First-principles data

Within PET-MAD-S 1.6 (machine-learned potential), Pb5C3Ge2 [P3m1] is found to have a V/N of 24 Å³ per atom.

Within PBEsol, TiNF [F-43m] (cell parameters taken from HfNF) (remark: doubtful) is found to have a softest optical mode frequency at q = 0 (negative if unstable) of -141.6 cm^-1.